When AlRe2W2Si7 [Imm2] is calculated with r2SCAN, the net magnetic moment is 0.00 μB per atom.